Formula, Symmetry, Method, Result
HgCs₂F₄, I4/mmm, r2SCAN shifted to the HSE06 gap, "E_onset (direct absorption, α = 1/μm) 5.27 eV; computed onset energy in excess of the band gap E_g 1.47 eV; E_onset (direct absorption, α = 10/μm) 5.34 eV; direct absorption coefficient at 589 nm 0.00 per μm; ideal solar cell efficiency for a 0.5 μm thick absorber with direct absorption only 0.0 %"
Ca3Pd4Si4, Immm, r2SCAN, Re ε_r at 633 nm wavelength -7.5; Im(ε) at 633 nm 9.9